Simulation summary

Cu₅Ti₃ (P4/mmm, #123)
functional: DFT-r2SCAN
lattice constant a: 3.115 Å
lattice constant c: 11.13 Å
density: 7.089 g/cm³
mean distance to the nearest neighbour: 2.581 Å